Crystal  Symmetry  Functional  Average Ni Bader charge [e]  Average Rh Bader charge [e]  Average Cu Bader charge [e]
Ni7Rh2Cu  P-1  DFT (r2SCAN)  0.07  -0.30  0.09